Calculated properties

With r2SCAN, we obtain for V_O + H near the Al2O3/GaN(0001) interface (1.1 Å inside the a-Al2O3 layer, measured from interface 2 with the N-face (000-1) of GaN) (remark: one site in one model; the defect moves or rebonds away from this site; a lower structure may be missing; the passivant doesn't stay bonded at the defect; its depth differs with its charge; includes a wider rearrangement of the stack; not checked against measurements) a binding energy of H relative to an interstitial H 5.1 Å into the amorphous Al2O3, E_F at the valence-band maximum of GaN (positive = bound) of -1.76 eV and a H dissociation energy to an interstitial site 5.1 Å into a-Al2O3, midgap E_F of GaN (positive if bound) of -1.76 eV.